CN (Pnnm), (010) facet, 10.6 Å thick film by BLYP+D3(BJ) (remark: doubtful) => work function 3.94 eV
PtSnO₄ (Cmmm), (010) facet, 13.2 Å thick film by MS0 => work function 6.26 eV
PdPt₄Fe₅ (P4/mmm), (101) facet, 10.6 Å thick film by r²SCAN => work function 4.54 eV
KNa2P, (110) film, about 8 Å thick (on the ordered crystal's own axes), with In for the outermost Na by HSE12 (remark: doubtful) => work function 2.37 eV
CuIr, (100) thin film, ~11 Å slab cut parallel to {111} of the cubic parent structure, with Al occupying the outermost Cu sites by DFT-LDA => work function 5.14 eV
Ta4Cr, (100) film, about 7 Å thick ({210} on the underlying cubic axes), with Hf for the outermost Ta by GGA-PBEsol => work function 3.69 eV
Al₃Pd (Pnma), (100) facet, 16.8 Å thick film by r²SCAN => work function 4.14 eV
Al₄CoRh₂Ir (R3̄m), (112̄0) facet, 6.2 Å thick film by HSE => work function 4.91 eV
Cu₂NiPd (R3̄m), (112̄0) facet, 3.9 Å thick film by r²SCAN => work function 4.51 eV
VTi₂Si₃ (Amm2), (010) facet, 3.7 Å thick film by GGA-PBEsol => work function 4.61 eV
Ga₂AuPdCa, (100) thin film, film thickness ~8 Å, plane indexed on the ordered lattice by GGA-PBEsol => work function 3.92 eV
Y2IrGe (P21/m), (100) surface, 10.7 Å film by r²SCAN => work function 3.59 eV
MoCr (Cmmm), (010) surface, 8.5 Å film by GGA-PBEsol => work function 4.67 eV
NaCl-type GaTe, (110) facet, 4.1 Å thick film by HSE => work function 4.90 eV
W₃Si₄ (I4/mmm), (100) facet, 7.9 Å thick film by GGA-PBEsol => work function 4.64 eV
VTiC (I4̄m2), (100) facet, 6.2 Å thick film by WC => work function 3.47 eV
Zn₆Ni₅Mn (Immm), (001) facet, 11.3 Å thick film by GGA-PBEsol => work function 4.53 eV
TaRb₂Cl₆ (Fm3̄m), (111) facet, 5.7 Å thick film by r²SCAN => work function 3.29 eV
In₄Sr₃Ge₂ (C2/m), (010) facet, 6.9 Å thick film by WC => work function 3.04 eV
PtTe₅ (P2/m), (100) facet, 20.4 Å thick film by r²SCAN => work function 4.98 eV
V4Rh4Co (I4/mmm), (001) surface, 7.3 Å film by optB88-vdW => work function 4.30 eV
Ru3Rh2CoAl6 (Immm), (001) surface, 18.8 Å film by r²SCAN => work function 4.74 eV
LaPtPdIn (P-6m2), (11-20) surface, 4.6 Å film by HSE => work function 3.41 eV
Ga₃AuLa₃Ge₂ (P6̄2m), (101̄0) facet, 6.3 Å thick film by HSE => work function 2.62 eV
La₂CaO₂ (I4/mmm), (101) facet, 12.0 Å thick film by r²SCAN => work function 2.08 eV
HfPo (P6₃/mmc), (112̄0) facet, 7.4 Å thick film by r²SCAN => work function 3.67 eV
CuCo₄ (R3̄m), (0001) facet, 10.1 Å thick film by DFT-LDA => work function 5.21 eV
ScHfRuCo (F-43m), (110) surface, 4.4 Å film by HISS+SOC => work function 3.84 eV
GaPtNb₆ (I4/mmm), (100) facet, 9.5 Å thick film by HSE12s => work function 4.57 eV
Ni₆Ti₇ (R3̄m), (101̄1) facet, 12.3 Å thick film by GGA-PBEsol => work function 4.04 eV
Ge₂SbSe₃ (P2₁/m), 2D form, thickness of 2 layers by DFT-LDA => work function 4.99 eV
AlAg₃ (R3̄m), (112̄0) facet, 4.3 Å thick film by GGA-PBEsol => work function 4.46 eV